Simulation summary

rev-vdW-DF2 gives H2 adsorbed on Ir(111) precovered with 2.5 Me-amd per nm² (1.61 nm² cell, Me-amd: N,N'-dimethylacetamidinate) (remark: this method missed its lab check on clean surfaces) an E_ads (negative if bound) of -0.10 eV.
HSE06-D3//r²SCAN+rVV10 gives pyridine adsorbed on GaN(0001), with H on three in four of the top Ga atoms (coverage 0.95 per nm², intact) (remark: not checked against measurements; the slab has an unscreened polarization field; at best metastable, as a reacted form is lower in r2SCAN+rVV10; a bond of the surface opens) an adsorption energy E_ads (negative = exothermic) of -1.76 eV.
r²SCAN+rVV10//rev-vdW-DF2 predicts that Sc(Me-amd)3 adsorbed on Al/Sc-terminated Al3Sc(111) precovered with 6.9 CH3 per nm² (2.03 nm² cell, Me-amd: N,N'-dimethylacetamidinate) (remark: the same calculation in rev-vdW-DF2 missed its lab check on clean surfaces) has an E_ads (negative if bound) of -0.92 eV.
r²SCAN+rVV10 gives BF3 on bare La2O3(0001) in its hexagonal polymorph (molecularly adsorbed at 0.83 per nm²) (remark: not checked against measurements) an adsorption energy E_ads (negative = exothermic) of -2.63 eV.
HSE06-D3//r²SCAN+rVV10 predicts that O2/fluorinated MgO(111), 13.1 nm⁻² bridging F (molecularly adsorbed at 1.09 per nm²) (remark: not checked against measurements) has an adsorption energy E_ads (negative = exothermic) of -0.10 eV.
r²SCAN+rVV10//rev-vdW-DF2 predicts that CH3 adsorbed on Al/Ir-terminated IrAl(110) precovered with 2.9 PF3 per nm² (1.02 nm² cell) (remark: the same calculation in rev-vdW-DF2 missed its lab check on clean surfaces) has an E_ads (negative if bound) of -1.91 eV and a weakening of adsorption relative to the clean surface (positive if weaker) of 0.02 eV.
r²SCAN+rVV10 predicts that W(NtBu)2(NMe2)2 adsorbed on bare wurtzite ZnO(10-10) (molecularly adsorbed at 0.54 per nm²) (remark: not checked against measurements) has an adsorption energy E_ads (negative = exothermic) of -3.42 eV.
optB88-vdW//rev-vdW-DF2 gives AlH(CH3)2 adsorbed on Al/Co-terminated CoAl(110) precovered with 3.3 CH2CHCH2 per nm² (0.91 nm² cell) (remark: the same calculation in rev-vdW-DF2 missed its lab check on clean surfaces) an E_ads (negative if bound) of -2.34 eV.
HSE06-D3//r²SCAN+rVV10 gives H2O2 on fluorinated r-SnO2(110) with terminal and bridging F densities of 4.7 and 4.7 nm⁻² (molecularly adsorbed at 0.78 per nm²) (remark: not checked against measurements; the gap nearly closes, so it's sensitive to the cell and method; depends on the slab's thickness) an adsorption energy E_ads (negative = exothermic) of -0.44 eV.
optB88-vdW//rev-vdW-DF2 predicts that Al(dmap)I2 adsorbed on Al/Cu-terminated θ-CuAl2(101) (dmap: 1-dimethylamino-2-propoxide) (remark: the same calculation in rev-vdW-DF2 missed its lab check; some starts fell apart, so it may be short-lived) has an E_ads (negative if bound) of -1.61 eV and a ΔE_form vs. solid Al and gaseous CH4, H2O, NH3, HI, H2 of -1.16 eV.
r²SCAN+rVV10//rev-vdW-DF2 predicts that H2 adsorbed on Si-terminated tetragonal WSi2(112) precovered with 12.1 Si per nm² (1.24 nm² cell) (remark: the same calculation in rev-vdW-DF2 missed its lab check on clean surfaces) has an E_ads (negative if bound) of -0.07 eV and a weakening of adsorption relative to the clean surface (positive if weaker) of -0.01 eV.
r²SCAN+rVV10//rev-vdW-DF2 gives SiF3CH3 adsorbed on Si/Ti-terminated C54-TiSi2(131) (axes a < b < c) (remark: the same calculation in rev-vdW-DF2 missed its lab check) an E_ads (negative if bound) of -0.90 eV and a formation energy relative to CH4(g), SiH4(g), HF(g) and H2(g) of -5.02 eV.